Calculations on Sn on In's site in BaIn2O4 [P21/m] (site 2e at 0.84 0.25 0.89, in the growth that favours it most) with r2SCAN with HSE06 band edges yield a defect formation energy of the +1 charge state for E_F at the valence band edge of -2.42 eV and a defect formation energy of the 0 charge state for E_F at the valence band edge of 1.25 eV. Calculations on Sb vacancy in DyPtSb [F-43m] (in the growth that favours it most) with r2SCAN with HSE06 band edges (remark: further charges may be stable) yield a defect formation energy of the +2 charge state for E_F at the valence band edge of 3.57 eV, a defect formation energy of the +1 charge state for E_F at the valence band edge of 2.88 eV, a defect formation energy of the 0 charge state for E_F at the valence band edge of 3.03 eV and a defect formation energy of the -3 charge state for E_F at the valence band edge of 5.59 eV. Calculations on a N-for-O substitution in delafossite silver aluminate [R3̄m] (in equilibrium with the host's decomposition products) with r2SCAN with HSE06 band edges yield a defect formation energy of the +1 charge state for E_F at the valence band edge of 6.11 eV, a defect formation energy of the 0 charge state for E_F at the valence band edge of 5.23 eV and a defect formation energy of the -1 charge state for E_F at the valence band edge of 6.41 eV. With r2SCAN with HSE06 band edges, we obtain for Al on Be's site in BeCN2 [I-4m2] (in equilibrium with the phases into which the crystal would decompose) a defect formation energy of the +1 charge state for E_F at the valence band edge of -0.69 eV. Calculations on a Zn antisite on the S site in 4H-zinc sulphide (2a position (0, 0, 0.19), optimal growth conditions for forming this defect) with r2SCAN with HSE06 band edges (remark: further charges may be stable) yield a defect formation energy of the +2 charge state for E_F at the valence band edge of -0.51 eV, a defect formation energy of the +1 charge state for E_F at the valence band edge of 1.24 eV, a defect formation energy of the 0 charge state for E_F at the valence band edge of 3.23 eV, a defect formation energy of the -1 charge state for E_F at the valence band edge of 6.01 eV, a defect formation energy of the -2 charge state for E_F at the valence band edge of 9.48 eV and a defect formation energy of the -3 charge state for E_F at the valence band edge of 13.15 eV. With r2SCAN with HSE06 band edges, we obtain for the Be vacancy in tetragonal BeHgSe₂ [I4̄2d] (at the defect's most favorable μ limit) a defect formation energy of the -2 charge state for E_F at the valence band edge of 2.65 eV. Calculations on a N-for-Se substitution in monoclinic Sr₂Si₂Se₅ [P2₁/c] (4e site, x = 0.09, y = 0.08, z = 0.94, in the growth limit that most favours the defect) with r2SCAN+rVV10 with HSE06 band edges (remark: further charges may be stable) yield a defect formation energy of the +1 charge state for E_F at the valence band edge of 3.28 eV, a defect formation energy of the 0 charge state for E_F at the valence band edge of 2.72 eV and a defect formation energy of the -1 charge state for E_F at the valence band edge of 3.25 eV. Calculations on Te vacancy in Ag2CdGeTeSe3 [Cm] (in the growth that favours it most) with r2SCAN+rVV10 with HSE06 band edges (remark: further charges may be stable) yield a defect formation energy of the 0 charge state for E_F at the valence band edge of 1.48 eV. With r2SCAN+rVV10 with HSE06 band edges, we obtain for C on S's site in 2H-WS2 [P63/mmc] (in the growth that favours it most) (remark: further charges may be stable) a defect formation energy of the 0 charge state for E_F at the valence band edge of 2.63 eV, a defect formation energy of the -1 charge state for E_F at the valence band edge of 3.29 eV and a defect formation energy of the -2 charge state for E_F at the valence band edge of 5.36 eV. Calculations on a Mg-for-Y substitution in orthorhombic AlY₃O₆ [Cmc2₁] (8b site (0.19, 0.39, 0.04), under growth conditions most favorable to the defect) with r2SCAN with HSE06 band edges yield a defect formation energy of the +1 charge state for E_F at the valence band edge of 0.82 eV, a defect formation energy of the 0 charge state for E_F at the valence band edge of 1.67 eV and a defect formation energy of the -1 charge state for E_F at the valence band edge of 3.11 eV. With r2SCAN with HSE06 band edges, we obtain for a Cl-for-O substitution in orthorhombic LaSb₃O₉ [Cmcm] (8f (0, 0.16, 0.62), growth conditions giving the lowest defect formation energy) (remark: further charges may be stable) a defect formation energy of the +1 charge state for E_F at the valence band edge of -0.99 eV and a defect formation energy of the -1 charge state for E_F at the valence band edge of 5.64 eV. Calculations on a Sn-for-In substitution in tetragonal AlInP₂ [P4̄m2] (at the defect's most favorable μ limit) with r2SCAN with HSE06 band edges (remark: further charges may be stable) yield a defect formation energy of the +1 charge state for E_F at the valence band edge of -0.99 eV and a defect formation energy of the -1 charge state for E_F at the valence band edge of 3.49 eV. Calculations on an O-for-N substitution in orthorhombic beryllium silicon nitride [Pna2₁] (4a position (0.08, 0.13, 0.38), optimal growth conditions for forming this defect) with r2SCAN with HSE06 band edges yield a defect formation energy of the +1 charge state for E_F at the valence band edge of -2.27 eV, a defect formation energy of the 0 charge state for E_F at the valence band edge of 3.38 eV and a defect formation energy of the -1 charge state for E_F at the valence band edge of 8.26 eV. Calculations on a Tm-for-Hg substitution in monoclinic HgMg₂Se₃ [Cc] (at the defect's most favorable μ limit) with r2SCAN+rVV10 with HSE06 band edges yield a defect formation energy of the +1 charge state for E_F at the valence band edge of -0.27 eV, a defect formation energy of the 0 charge state for E_F at the valence band edge of 1.91 eV and a defect formation energy of the -1 charge state for E_F at the valence band edge of 4.37 eV. Calculations on an interstitial H atom in orthorhombic Y₂SrS₄ [Cmcm] (at the defect's most favorable μ limit) with r2SCAN+rVV10 with HSE06 band edges (remark: further charges may be stable) yield a defect formation energy of the +1 charge state for E_F at the valence band edge of -0.58 eV and a defect formation energy of the -1 charge state for E_F at the valence band edge of 3.77 eV. With r2SCAN with HSE06 band edges, we obtain for Sn on In's site in chalcopyrite AgInS2 [I-42d] (in the growth that favours it most) (remark: further charges may be stable) a defect formation energy of the +1 charge state for E_F at the valence band edge of -0.62 eV and a defect formation energy of the -1 charge state for E_F at the valence band edge of 2.55 eV.